crystal  space group  system  functional  remark  result
Si3CGe2  P3m1  neutral C-site vacancy (V_C) (4-fold site), 36-atom host supercell  rev-vdW-DF2  -  calculated gap between filled and empty levels 0.000 eV
MnNiTi2O6  R3  neutral Mn vacancy, 40-atom cell  HSEsol  -  calculated gap between filled and empty levels 1.111 eV; net spin moment of the cell 5 μB; largest spin moment on one atom 3.992 μB
Ge7Sn  P3m1  neutral Sn vacancy, under +3% of biaxial strain in the (0001) plane, 32-atom cell  DFT-PBEsol  -  calculated gap between filled and empty levels 0.000 eV
HfGeO4  C2/c  V substituting for Hf, 1 in 4  DFT-r2SCAN  -  calculated gap between filled and empty levels 0.966 eV
SnSi6Ge7  R3  neutral Si-site vacancy (V_Si) (site 1 of 2), 28-atom host supercell  DFT (LDA)  -  calculated gap between filled and empty levels 0.000 eV
epsilon-FeSi  P213  P substituting for Si, 25% P  rSCAN  doubtful: the moment doesn't fit the electron count, so bands are partly filled on this k-mesh  calculated gap between filled and empty levels 0.000 eV
Al3PAsSb  Cm  neutral Sb-site vacancy (V_Sb), 36-atom host supercell  DFT-PBE  -  calculated gap between filled and empty levels 0.000 eV
titanium disulphide  -  neutral Ti-site vacancy (V_Ti) in a sheet, 48-atom host supercell  DFT-r2SCAN  doubtful: the moment doesn't fit the electron count, so bands are partly filled on this k-mesh  calculated gap between filled and empty levels 0.000 eV
In5GaP6  P3m1  -  LDA+SOC  -  calculated gap between filled and empty levels 0.138 eV
SnSi2Ge3  I-4m2  under +1% of biaxial strain in the (001) plane  DFT-PBE  -  calculated gap between filled and empty levels 0.163 eV
MgSnO2  Pm  neutral O-site vacancy (V_O) (site 4 of 6), 24-atom host supercell  PBEsol+D3(BJ)  -  calculated gap between filled and empty levels 0.198 eV
WMoS3Se  P3m1  neutral S-on-Mo antisite, 24-atom cell  PBE+D3(BJ)  -  calculated gap between filled and empty levels 0.000 eV
H4NF  P63mc  C substituting for N, 1 in 6  PBEsol0  -  calculated gap between filled and empty levels 4.362 eV; net spin moment of the cell 1 μB; largest spin moment on one atom 0.155 μB
HgZnSeTe  R3m  Cu on the Hg site (Cu_Hg), 1 of 7 replaced  PBE+D3(BJ)  -  calculated gap between filled and empty levels 0.000 eV
Cd2Hg4S3Te3  P3m1  Ga on the Hg site (Ga_Hg) (site 4 of 4), doped with 8.33% gallium  DFT-PBE  -  calculated gap between filled and empty levels 0.000 eV
InGaAlAs3  P3m1  Si substituting for Ga, 1 in 4  PBE0  -  calculated gap between filled and empty levels 0.000 eV
ordered Ge0.375Si0.625  P1  B on the Si site (B_Si) (site 5 of 5), 1 of 20 replaced  optB86b-vdW  -  calculated gap between filled and empty levels 0.000 eV
ordered GaSb0.5As0.5  P-4m2  neutral Sb on the As site (Sb_As), 32-atom host supercell  DFT (LDA)  -  calculated gap between filled and empty levels 0.116 eV
SnSi9  Cm  -  revTPSS  -  calculated gap between filled and empty levels 0.000 eV
GeSi2C3  P3m1  neutral C vacancy (next to 3 Ge and 1 Si), 24-atom cell  DFT (LDA)  -  calculated gap between filled and empty levels 0.000 eV
InGa2Al3As6  Pm  neutral As-site vacancy (V_As) (site 5 of 6), 24-atom host supercell  DFT-PBEsol  -  calculated gap between filled and empty levels 0.000 eV
InCuGa2O4  P-6m2  neutral O-site vacancy (V_O) (next to 3 Ga and 1 In), 32-atom host supercell  DFT-r2SCAN  -  calculated gap between filled and empty levels 0.000 eV
GeSSe  P3m1  P on the Se site (P_Se), 1 of 9 replaced  PBE+D3(BJ)  -  calculated gap between filled and empty levels 0.000 eV
kesterite Cu2ZnSnSe4  I-4  under +2.4% of biaxial strain in the (001) plane  DFT (LDA)  doubtful: the k-points may have missed a band edge, or a crossing of bands  calculated gap between filled and empty levels 0.036 eV
CaMgH4  P21/m  neutral H-site vacancy (V_H) (site 3 of 4), 24-atom host supercell  DFT-r2SCAN  -  calculated gap between filled and empty levels 0.848 eV
Sb2AsNF  C2/m  -  DFT-PBE  -  calculated gap between filled and empty levels 0.188 eV
GeSi2O6  C2  N on the O site (N_O) (site 2 of 3), doped with 4.17% nitrogen  HSE06@PBE  -  calculated gap between filled and empty levels 3.103 eV; net spin moment of the cell 1 μB; largest spin moment on one atom 0.294 μB
ordered Sn0.2Si0.3Ge0.5  R3m  Ga on the Sn site (Ga_Sn) (site 2 of 2), doped with 25% gallium  DFT-r2SCAN  -  calculated gap between filled and empty levels 0.000 eV
In2CS  R3m  As substituting for C, 14.3% As  DFT-PBEsol  -  calculated gap between filled and empty levels 0.000 eV
Sb6SeTe8  Cm  As on the Te site (As_Te) (site 5 of 5), doped with 12.5% arsenic  DFT (LDA)  -  calculated gap between filled and empty levels 0.000 eV
In2GaSbAs2  P3m1  -  r2SCAN+rVV10  -  calculated gap between filled and empty levels 0.000 eV
HfPdSi  Pnma  Cu on the Pd site (Cu_Pd), 1 of 8 replaced  DFT-PBEsol  -  calculated gap between filled and empty levels 0.000 eV